Simulation summary

ordered MgAs0.5P0.5 in P212121, #19
functional: r2SCAN meta-GGA
bulk modulus: 58 GPa

Ta4WAs5 in I41, #80
functional: r2SCAN+rVV10
volume: 16.9 Å³ per atom

Rb2AgVSe4 in P42/nnm
functional: r2SCAN+rVV10
shear modulus: 14 GPa
Young's modulus: 36 GPa

pyrite-type SiN2
functional: r2SCAN meta-GGA
computed least direct gap: 6.36 eV

KSbO(OH)4 in P-1, #2
functional: HSE06 hybrid DFT
computed band gap: 5.25 eV

GaAl4 in R-3m
functional: revTPSS
magnetic moment: 0.00 μB per atom

Li4CuZnSi2 in P-4m2, #115
functional: GGA-PBEsol
formation energy: -0.31 eV per atom

Ba2LaAgTi4O12 in I4/mmm, #139
functional: HSE06 hybrid DFT
remark: without LO-TO splitting
highest zone-center phonon: 779 cm⁻¹

In4P2Te3 in Imm2, #44
functional: r2SCAN+rVV10
volume: 31.0 Å³ per atom

Sr2SiSb4 in I-42d
functional: r2SCAN meta-GGA
formation energy: -0.56 eV per atom

RaTaO3 in Pm-3m, #221
functional: r2SCAN meta-GGA
least plasma energy over polarisations: 4.76 eV
ratio of the second-greatest to the greatest of the three principal plasma energies: 1
share of sunlight that a flat surface absorbs: 35 %
transmittance of daylight through a film 10 nm thick: 97 %
plasmonic quality −ε1/ε2 at 633 nm: 4.66
reflectance at 633 nm: 81 %

Tl2NiTiO6 in P21/c
functional: r2SCANh
formation energy: -1.64 eV per atom